At the r²SCAN with semicore states level, an O atom (bonded to 2 In and 1 Ga at 1.86 to 2.19 Å) in amorphous InGaZnO4 (defect-free, quenched sample 7) (remark: such values missed their lab check; a learned potential made the glass) shows a NQCC C_Q for ¹⁷O of 4.73 MHz. According to r²SCAN, an O atom (bonded to 3 In and 1 Zn at 1.99 to 2.54 Å) in amorphous 5:1:3 indium-gallium-zinc oxide (quenched sample no. 4, free of defects) (remark: such values missed their lab check; a learned potential made the glass; the sign means little, as η is near 1) has a NQCC C_Q for ¹⁷O of -2.73 MHz and an asymmetry parameter η of the electric field gradient tensor of 0.92. At the r²SCAN level, an O atom (bonded to 1 Ga and 3 Zn; 2.82 Å from the defect) at an O vacancy holding one H (charge -1; as H on metal; the missing O was bonded to 2 Ga and 2 Zn; nearest metals Ga at 1.5 Å, Ga at 1.6 Å, Zn at 1.9 Å, Zn at 2.4 Å and Zn at 2.9 Å) in amorphous Ga-Zn-O with Ga:Zn = 1:1 (remark: such values missed their lab check; a learned potential made the glass; metals trap two of the electrons, and in HSE06 such forms are almost never as stable as charge +1) shows a NQCC C_Q for ¹⁷O of -2.94 MHz and an asymmetry parameter η of the electric field gradient tensor of 0.46. According to HSE06 on r²SCAN geometries, an O atom (bonded to 2 Ga and 1 Zn; 3.10 Å from the defect) at an O vacancy (charge +2; the missing O was bonded to 2 Ga and 1 Zn; nearest metals Ga at 2.3 Å, Zn at 2.7 Å, Ga at 3.2 Å, Ga at 3.4 Å and Zn at 3.5 Å) in amorphous 1:3:2 indium-gallium-zinc oxide (remark: such values missed their lab check; a learned potential made the glass) has a NQCC C_Q for ¹⁷O of -4.73 MHz. At the r²SCAN level, an O atom (bonded to 4 In; 2.67 Å from the defect) at an O vacancy (charge 0; the missing O was bonded to 4 In; nearest metals In at 1.6 Å, In at 2.1 Å, In at 2.1 Å and In at 2.7 Å) in In2O3 (amorphous) (remark: such values missed their lab check; a learned potential made the glass; it may ionize in a larger cell) shows a NQCC C_Q for ¹⁷O of 2.84 MHz and an asymmetry parameter η of the electric field gradient tensor of 0.51. At the LAK on r²SCAN geometries level, an O atom (bonded to 2 In, 1 Ga and 1 Zn; 3.37 Å from the defect) at an O vacancy holding one H (charge +1; as H on metal; the missing O was bonded to 4 In; nearest metals In at 2.1 Å, In at 2.3 Å, In at 2.3 Å, In at 2.5 Å and Ga at 3.5 Å) in amorphous 3:1:2 indium-gallium-zinc oxide (remark: such values missed their lab check; a learned potential made the glass) shows a NQCC C_Q for ¹⁷O of 2.23 MHz. At the r²SCAN level, an O atom (bonded to 4 In; 2.63 Å from the defect) at an O vacancy (charge +2; the missing O was bonded to 3 In; nearest metals In at 2.2 Å, In at 2.2 Å, In at 2.8 Å, In at 3.3 Å and In at 3.6 Å) in amorphous In-Zn-O with In:Zn = 2:1 (remark: such values missed their lab check; a learned potential made the glass; includes a lasting rearrangement of the glass; the sign means little, as η is near 1) shows a NQCC C_Q for ¹⁷O of 1.54 MHz and an asymmetry parameter η of the electric field gradient tensor of 1. At the HSE06 on r²SCAN geometries level, an O atom (bonded to 4 In; 2.96 Å from the defect) at interstitial H (charge +1; as a hydroxyl; nearest metals In at 2.6 Å, In at 2.7 Å, In at 2.7 Å, Ga at 2.9 Å and In at 3.0 Å) in amorphous 10:1:1 indium-gallium-zinc oxide (remark: such values missed their lab check; a learned potential made the glass) shows a NQCC C_Q for ¹⁷O of 1.73 MHz. According to LAK on r²SCAN geometries, an O atom (bonded to 2 In and 2 Zn; 3.07 Å from the defect) at interstitial H (charge -1; as H on metal; nearest metals In at 1.8 Å, In at 2.2 Å, Zn at 2.4 Å, In at 2.5 Å and In at 3.1 Å) in amorphous In-Ga-Zn oxide (In:Ga:Zn = 4:2:3) (remark: such values missed their lab check; a learned potential made the glass; usually not the lowest form at this charge) has a NQCC C_Q for ¹⁷O of 2.97 MHz. At the LAK on r²SCAN geometries level, an O atom (neighbours Ga at 1.83 Å (which has 4 O), In at 2.05 Å (5 O), In at 2.19 Å (6 O); 2.9 Å from the defect) at an O vacancy (charge 0; the missing O was bonded to 3 In; nearest metals In at 1.7 Å, In at 1.9 Å, In at 2.6 Å, Ga at 3.4 Å and Ga at 3.5 Å) in amorphous In-Ga-O with In:Ga = 1:1 (remark: such values missed their lab check; a learned potential made the glass) shows a NQCC C_Q for ¹⁷O of 4.36 MHz and an asymmetry parameter η of the electric field gradient tensor of 0.56. According to LAK on r²SCAN geometries, an O atom (bonded to 3 Ga; 2.81 Å from the defect) at interstitial H (charge -1; as H on metal; nearest metals Ga at 1.6 Å, Ga at 1.9 Å, Ga at 2.8 Å, Ga at 2.9 Å and Ga at 2.9 Å) in amorphous Ga2O3 (remark: such values missed their lab check; a learned potential made the glass; usually not the lowest form at this charge) has a NQCC C_Q for ¹⁷O of 3.08 MHz. According to r²SCAN, an O atom (bonded to 2 In and 1 Ga at 1.84 to 2.26 Å) in amorphous 2:2:1 indium-gallium-zinc oxide (quenched sample no. 3, free of defects) (remark: such values missed their lab check; a learned potential made the glass) has a NQCC C_Q for ¹⁷O of 4.61 MHz and an asymmetry parameter η of the electric field gradient tensor of 0.39. At the r²SCAN level, an O atom (bonded to 2 In and 1 Ga; 2.74 Å from the defect) at interstitial H (charge -1; as a hydroxyl; nearest metals Zn at 2.6 Å, Zn at 2.6 Å, Ga at 2.6 Å, Ga at 2.6 Å and In at 2.9 Å) in amorphous 1:1:2 indium-gallium-zinc oxide (remark: such values missed their lab check; a learned potential made the glass; metals trap two of the electrons, and in HSE06 such forms are almost never as stable as charge +1; includes a lasting rearrangement of the glass) shows a NQCC C_Q for ¹⁷O of 3.57 MHz and an asymmetry parameter η of the electric field gradient tensor of 0.83. At the r²SCAN level, an O atom (bonded to 3 In; 3.89 Å from the defect) at an O vacancy holding one H (charge -1; as H on metal; the missing O was bonded to 1 Ga and 2 Zn; nearest metals Zn at 1.6 Å, Ga at 1.6 Å, Zn at 2.2 Å, Zn at 2.6 Å and In at 3.3 Å) in amorphous 2:1:1 indium-gallium-zinc oxide (remark: such values missed their lab check; a learned potential made the glass; the structure isn't a minimum in HSE06; it may ionize in a larger cell; metals trap two of the electrons, and in HSE06 such forms are almost never as stable as charge +1) shows a NQCC C_Q for ¹⁷O of 5.41 MHz and an asymmetry parameter η of the electric field gradient tensor of 0.45. According to r²SCAN, an O atom (bonded to 2 In and 2 Zn; 2.85 Å from the defect) at an O vacancy holding one H (charge -1; as H on metal; the missing O was bonded to 3 In and 1 Zn; nearest metals In at 1.7 Å, In at 2.3 Å, In at 2.5 Å, In at 2.5 Å and Zn at 3.5 Å) in amorphous In-Zn-O with In:Zn = 1:1 (remark: such values missed their lab check; a learned potential made the glass; it may ionize in a larger cell; metals trap two of the electrons, and in HSE06 such forms are almost never as stable as charge +1) has a NQCC C_Q for ¹⁷O of -1.43 MHz and an asymmetry parameter η of the electric field gradient tensor of 0.85.